Calculated properties

* K₃SbO₃ (P2₁3): r2SCAN+rVV10 K0 26 GPa
* Pd₃Ni₃Hf₂ (P6₃/mmc), neutral point defect V_Ni, Ni-rich: r²SCAN formation enthalpy 1.76 eV
* Zr₂CuO₅ (P2₁/c): r2SCAN+U+rVV10 calculated lowest direct bandgap 2.14 eV
* Hf₁₆C₁₅ (10-14) surface (R-3m): r²SCAN surface energy 1.88 J/m²
* Cu2BeGeSe4 (I-42m): HSE06 calculated band-gap energy 0.83 eV
* ZnPt₂Co (P4/mmm): r²SCAN cell volume per atom 13.8 Å^3/atom
* AlLaTeO₆ (P-31c): r2SCAN+rVV10 E_f -2.64 eV atom⁻¹
* MoSc₂₂LuSe₂₄S₂₄ (P1): r²SCAN K0 55 GPa
* HfBa₂O₄ (I4/mmm): HSE06 calculated band-gap energy 4.85 eV
* Ni₁₃Ca₃Sr (R3m): r²SCAN K0 109 GPa
* brownmillerite GaFeCa₂O₅: HSE06 magnetic moment 0.00 μB/atom
* Ru₂HfSc (Fm-3m): r²SCAN K0 185 GPa